Simulation summary

Task: estimate the r²SCAN-L result for Ti8CoRhAl6 (P1, triclinic) (remark: doubtful: it includes the strain energy of another functional's geometry).
Answer: formation enthalpy -0.3 eV atom⁻¹

Q: What does HSE06 give for a neutral Cd-site vacancy (site 1 of 3) in Rb2Cd5As4 (Cmcm, orthorhombic) (44-atom cell, from the pure elements)?
A: The defect formation enthalpy ΔHf is 2.1 eV.

Task: estimate the PBEsol result for a neutral Ni antisite on the P site in ZrNi4P2 (P42/mnm, tetragonal) (28-atom cell, from the pure elements).
Answer: defect formation enthalpy ΔHf 3.0 eV

Q: What does r²SCAN+rVV10 give for a neutral In-site vacancy (site 4 of 4) in In4GaAl3N8 (Pm, monoclinic) (32-atom cell)?
A: The cell spin magnetic moment is 3 μ_B and the maximum local spin moment is 0.613 μ_B.

Q: What does PBEsol give for Ag2SiTe3 (Cc, monoclinic) (remark: doubtful: the gap is so narrow that the bands may be inverted)?
A: The electron effective mass m* is 0.05 m_0.

Q: What does PBEsol give for Zn8S5Te3 (Cm, monoclinic)?
A: The shear modulus (VRH average) is 28.44 GPa, the modulus of elasticity (Hill average) is 74.33 GPa and the Voigt-Reuss-Hill Poisson ratio ν_VRH is 0.307.

Task: estimate the vdW-DF3-opt1 result for Sn4S5 (I4/m, tetragonal).
Answer: near-Fermi-level density of states (DOS, window half-width ≈ 0.2 eV) 0.413 states/eV per atom

Q: What does HSE06 give for Zn3Se2Te (Cc, monoclinic)?
A: The calculated lowest direct band-gap energy E_dir is 2.127 eV and the directional harmonic mean hole mass ⟨1/mh*⟩⁻¹ is 0.323 m_0.

Task: estimate the TM result for the (110) facet of GaAlNAs (P2221, orthorhombic) (7.1 Å film).
Answer: calculated VBM–CBM gap 0.8 eV

Q: What does r²SCAN+D3(BJ) give for the (110) facet of MgCdSSe (Pmn21, orthorhombic) (10.8 Å film)?
A: The surface energy σ is 0.6 J/m².

Q: What does PET-OMAD-S (machine-learned potential) give for a neutral Ti-site vacancy in a sheet of ZrTi2Se6 (27-atom cell, from the pure elements)?
A: The defect formation enthalpy ΔHf is 4.9 eV.

Q: What does HSE06 give for a neutral native Cl interstitial in Rb2NaIrCl6 (I4/m, tetragonal) (30-atom cell, from the pure elements) (remark: doubtful: it includes the strain energy of another functional's geometry)?
A: The defect formation enthalpy ΔHf is 2.1 eV.